Simulation summary

bare Ge(100), with buckled dimers (p(2×2)), surface Ge atom (bonded to 3 Ge, and to N of the adsorbate; 0.5 Å below the adsorbate-free surface's top heavy atom) beside intact adsorbed NMe3, coverage 0.78 per nm² | r2SCAN ΔSCF on r2SCAN+rVV10 geometries (remark: a 3p hole stands in for the 3d one) | E<sub>B</sub>(Ge 3d5/2) (adsorbate-free surface E<sub>vac</sub> = 0, calibrated to one experimental line) 34.18 eV | ΔBE(Ge 3d5/2) vs. the substrate peak 0.38 eV | Ge 3d5/2 initial-state shift vs. the substrate line 0.25 eV | Ge 3d5/2 final-state shift vs. the substrate line 0.13 eV